LAK on r²SCAN geometries predicts that a Zn atom (bonded to 4 O; 3.88 Å from the defect) at interstitial H (charge +1; as a hydroxyl; nearest metals Zn at 2.3 Å, Zn at 2.3 Å, Zn at 2.6 Å, Zn at 2.6 Å and In at 2.8 Å) in a-InGaZnO4 (remark: such values missed their lab check; a learned potential made the glass) has a C_Q (e²qQ/h) of ⁶⁷Zn of 20.3 MHz.